Simulation summary

crystal	space group	case	method	remark	formation energy [eV]
La4Sb3O4	C2	neutral Sb monovacancy (8-fold site), 33-atom cell, from the pure elements	HSE	doubtful: it includes the strain energy of another functional's geometry	0.2
Zn5CdS3Se3	Cm	neutral S-on-Se antisite (site 3 of 3), 36-atom cell, from the pure elements	HSE	-	-0.2
RhIr6Mo	P-6m2	neutral Ir monovacancy (site 1 of 2), 24-atom cell, from the pure elements	GGA-PBEsol	-	1.9
La2Cu3Ga4Ge	P-4m2	neutral Ge-on-Cu antisite (4-fold site), 40-atom cell, from the pure elements	PET-OMat-S (machine-learned potential)	-	-0.1
ordered SnS0.75Se0.25Te	P3m1	neutral Sn monovacancy (site 1 of 4), 36-atom cell, from the pure elements	HSE06+D3(BJ)	doubtful: it includes the strain energy of another functional's geometry	1.5
GaB4P4Sb	I-4	neutral Sb vacancy, 40-atom cell, from the pure elements	GGA-PBEsol	-	4.0
AlAg	P2_1/m	neutral Al-on-Ag antisite (site 1 of 2), 32-atom cell, Ag-rich	GGA-PBEsol	-	0.6
HfSc3Mg2	P4/mmm	neutral Mg monovacancy, 24-atom cell, from the pure elements	PET-MAD-S 1.6 (machine-learned potential)	-	1.5
Zn14AgHf	Amm2	neutral Zn monovacancy (next to 1 Ag, 1 Hf and 12 Zn), 32-atom cell, from the pure elements	r²SCAN	-	0.7
Y6As3TeS2	C2/m	neutral As monovacancy (site 1 of 2), 36-atom cell, from the pure elements	HSE	doubtful: it includes the strain energy of another functional's geometry	4.2
In3Rh2Hf3	P31m	neutral Rh-on-Hf antisite, 48-atom cell, from the pure elements	r2SCAN+SOC	doubtful: it includes the strain energy of another functional's geometry	1.4
Al3Pt4ScLa2	P-4m2	neutral Pt monovacancy (site 1 of 3), 30-atom cell, from the pure elements	r²SCAN	-	2.2
ZrScSr2O6	P2_1/c	neutral Sr-on-Sc antisite, 40-atom cell, from the pure elements	SOGGA	doubtful: it includes the strain energy of another functional's geometry	5.6
PtSnSe4	P-3m1	neutral Se monovacancy (site 1 of 4), 48-atom cell, from the pure elements	DFT-LDA	doubtful: it includes the strain energy of another functional's geometry	2.4
Al4GaAg3La2	P-4m2	neutral Al monovacancy (site 3 of 3), 30-atom cell, from the pure elements	GGA-PBEsol	-	1.6
cesium hexachloroplumbate(IV)	P-3	neutral O at an interstitial site, 27-atom cell, from the pure elements	PBEsol+D3	doubtful: it includes the strain energy of another functional's geometry	0.2
InPdGd	P31m	neutral In monovacancy, 27-atom cell, from the pure elements	GGA-PBEsol	-	2.2
Cs2MgCdBi2	P-4m2	neutral Cd-on-Mg antisite, 24-atom cell, from the pure elements	HSE	doubtful: it includes the strain energy of another functional's geometry	0.6
Mo2WHfSi8	Cmmm	neutral Mo monovacancy, 24-atom cell, from the pure elements	BLYP	doubtful: it includes the strain energy of another functional's geometry	3.0
ordered Ge0.75Si0.25	C2	neutral Si-on-Ge antisite (site 5 of 5), 24-atom cell, Ge-rich	AM05	doubtful: it includes the strain energy of another functional's geometry	-0.5
Fe2BaC2	I4/mmm	neutral Fe monovacancy, 25-atom cell, from the pure elements	MACE-MPA-0 (machine-learned potential)	-	2.2
HfZrGa6	P4/mmm	neutral Hf-on-Ga antisite (next to 8 Ga and 4 Zr), 32-atom cell, from the pure elements	PET-OMAD-S (machine-learned potential)	-	0.2
Cs2NaCrF6	Fm-3m	neutral Cs vacancy, 40-atom cell, from the pure elements	TM	doubtful: it includes the strain energy of another functional's geometry	4.8
In4AgSbSe8	R3m	neutral Se monovacancy (next to 1 Ag and 3 In), 28-atom cell, from the pure elements	N12	doubtful: it includes the strain energy of another functional's geometry	1.9